Computed values

formula & symmetry & case & theory & remark & result \\
\hline
(100) N3 Ti4 surface & I4/mmm & d_slab = 6.3 Å & r²SCAN & - & surface energy 1.6 J/m^2 \\
A15 Mo3Ge & - & Nb_Ge center, 25% Nb doping & LDA & - & DOS within ~0.4 eV of E_F 0.595 states/eV per atom \\
Be1 Cd1 Te3 Zn1 & P3m1 & - & HSE06 & - & unit-cell edge length a 4.307 Å; length of lattice vector c 10.72 Å; crystal density 5.493 g/cm^3; mean nearest-neighbour (NN) spacing 2.580 Å; min. internuclear distance 2.428 Å \\
zinc-blende ZnO & - & Hf_Zn center, 1 out of 16 & r2SCAN+D3(BJ) & doubtful & total magnetic moment per cell 0.000 Bohr magnetons \\
(100) Hf5 N5 Ti1 surface & C2/m & d_slab = 4.7 Å & HSEsol & - & WF 3.3 eV \\
(001) Ca2 O5 W1 surface & C2 & d_slab = 21.5 Å & BLYP & - & E_vac − E_CBM 1.4 eV \\
TaNb2W2Mo & Amm2 & - & r²SCAN & - & unit-cell edge length a 3.210 Å; lattice parameter b 4.532 Å; length of lattice vector c 13.82 Å \\
Cd2 Cs2 K1 Mg2 Rb1 Sb4 & Fmm2 & - & r²SCAN & - & computed band gap E_g 0.6 eV \\
Al1 N2 Sc1 & Cm & v_N^{0} center (site 1 of 6), 36-atom simulation cell, with respect to the elemental phases & PBEsol & - & formation energy 3.9 eV \\
(11-20) Ag2 Al1 Cu1 Sc4 surface & R-3m & d_slab = 11.8 Å & LDA & doubtful: it includes the strain energy of another functional's geometry & surface energy 1.4 J/m^2 \\
Sn4S4Se3Te & Cm & Ga substituting for Sn (site 3 of 3), 1 in 8 & r²SCAN & - & unit-cell edge length a 12.82 Å; lattice parameter b 7.649 Å; length of lattice vector c 7.540 Å; mean dopant–neighbour distance over the 6 closest atoms 2.566 Å; change in cell volume per atom -2.434 % \\
MgScCu2Ga2 & P-3m1 & (11-20) surface, 4.2 Å film & HISS+SOC & doubtful: it includes the strain energy of another functional's geometry & surface energy 1.3 J/m^2 \\